First-principles data

[r²SCAN] YSc₂AlN₄ (space group C2/m, No. 12), +2% biaxial (010) strain at constant perpendicular cell length: theoretical direct band gap = 1.690 eV
[MACE-MPA-0 (machine-learned potential)] Ta₂VCo₃ (space group P6₃/mmc, No. 194): Hill shear modulus = 80.74 GPa, E_VRH = 215.1 GPa, c11 = 350.2 GPa, c12 = 152.9 GPa, c13 = 143.7 GPa, c33 = 343.7 GPa
[PBEsol] Ti₅Pt (space group Cmmm, No. 65), +2% uniaxial strain parallel to [010]: volume = 16.0 Å³ per atom
[r²SCAN+D4] SbS2 (space group C2/m), started as C2 (remark: doubtful: it includes the strain energy of another functional's geometry): ΔHf = -0.32 eV atom⁻¹